Calculated properties

MACE-MPA-0 (machine-learned potential) predicts that delta′-niobium(III) nitride (+1.6% biaxial strain parallel to (0001), zero out-of-plane strain) (remark: without LO-TO splitting) has a highest-frequency Γ mode without LO–TO splitting of 601 1/cm. DFT-PBE gives Hf₃FeSi₃ (space group Pnma) a cell parameter a of 11.57 angstrom, a unit cell dimension b of 3.865 angstrom and a unit-cell parameter c of 10.05 angstrom.